BaLa₂Ga₆ (P6/mmm)
functional: r²SCAN
unscreened free-electron (Drude) plasma energy: 2.83 eV
unscreened plasma energy (minimum over polarisation directions): 2.63 eV
lowest plasmon energy: 11.90 eV
fraction of incident sunlight absorbed by an opaque specimen: 52 %
T_lum (film thickness 10 nm): 31 %
hyperbolic bandwidth: 0.00 eV

Er₄Ir₇Ge₆ (Im-3m)
functional: r²SCAN
lightness in the CIE L*a*b* color space: 76
colour parameter a*: -3
color parameter b*: -1
chroma (C*ab): 3

C₆H₁₆N₄O₆ (P2₁/c)
functional: r2SCAN+rVV10 shifted to the HSE06 gap
long-wavelength refractive index: 1.61
ε∞: 2.59
index of refraction at 589 nm: 1.63
optical anisotropy Δn in the long-wavelength limit: 0.160
birefringence at 589 nm: 0.172
Vd: 56

MgAg₆Au (P4/mmm)
functional: r²SCAN
average QTAIM atomic volume of Mg: 6.2 Å3
average QTAIM atomic volume of Ag: 18.8 Å3
average QTAIM atomic volume of Au: 20.1 Å3

CsCuAmS3 (Cmcm)
functional: r2SCAN+rVV10
transport spin polarization: 100 %

ScZnGaSi (Pmmm)
functional: r²SCAN
single-crystal elastic constant C11: 188 GPa
single-crystal elastic constant C12: 58.3 GPa
single-crystal elastic constant C13: 50.6 GPa
single-crystal elastic constant C22: 158 GPa
single-crystal elastic constant C23: 61.3 GPa
single-crystal elastic constant C33: 137 GPa

Ba₂MgSn₆ (P-3m1)
functional: r²SCAN
unscreened free-electron (Drude) plasma energy: 4.44 eV
unscreened plasma energy (minimum over polarisation directions): 2.54 eV
lowest plasmon energy: 11.38 eV
localized surface plasmon resonance quality factor −ε1/ε2 at 633 nm: 0.04
fraction of incident sunlight absorbed by an opaque specimen: 38 %
T_lum (film thickness 10 nm): 22 %

C₁₄H₁₈Cl₂N₂O₂Ti (Cc)
functional: r2SCAN+rVV10
hole effective mass at 5 degrees from the crystallographic a direction: 4.7 mₑ
effective mass of holes in the b direction: 22 mₑ
mh* (5° from c*): 34 mₑ

Sr₂CaAl₂Ge₂ (Immm)
functional: r²SCAN
single-crystal elastic constant C44: 20.9 GPa
single-crystal elastic constant C55: 30.4 GPa
single-crystal elastic constant C66: 34.4 GPa

Ti₄NbN₂ (R-3m)
functional: r²SCAN
interband contribution to ε2 at 3 eV: 16
interband contribution to ε2 at 5 eV: 9.5

RbNbOBr₂Cl₂ (C2)
functional: r2SCAN+rVV10
Cl quadrupolar coupling magnitude: 16.3 MHz
highest Cl NQR frequency: 8.49 MHz

YRh₂Pd₃ (Cmmm)
functional: r²SCAN
single-crystal elastic constant C44: 57.5 GPa
single-crystal elastic constant C55: 68.1 GPa
single-crystal elastic constant C66: 67.3 GPa

Hf₃FeRh₂GaAl₂ (Imm2)
functional: r²SCAN
D(EF) with spin-orbit interaction: 0.41 per eV per atom

LaRh₂Al₉ (P6/mmm)
functional: r²SCAN
average net Bader charge per La atom: 1.40 e
average net Bader charge per Rh atom: -5.25 e
average net Bader charge per Al atom: 1.01 e

La3As2Te (Immm)
functional: r2SCAN+rVV10
D(EF) with spin-orbit interaction: 0.33 per eV per atom

C₁₄H₁₁EuN₂O₁₁ (P-1)
functional: r2SCAN+rVV10
effective valence band density of states (300 K): 4.9e+20 per cm³
E(VB) − E(VB−1) in the spin channel of the valence-band maximum: 0.00 eV
separation of the valence-band edges of the two spin channels: 0.12 eV